| formula | symmetry | system | functional | remark | volume [Å³/atom] |
|---|---|---|---|---|---|
| CdCaF4 | R-3m | (10-10) in-plane biaxial strain of +2.25% | DFT (LDA) | - | 13 |
| InNa3Se2 | Pmmm | at 1 GPa | WC | doubtful: the k-mesh, or the interpolation on it, may be too coarse | 30 |